Calculated properties

With PBEsol-1/2 on Au 6s, we obtain for CsCl-type CsAu (space group Pm-3m) (shells: Au 6s) an excess of the least direct gap over the band gap in PBEsol-1/2 on Au 6s of 0.55 eV.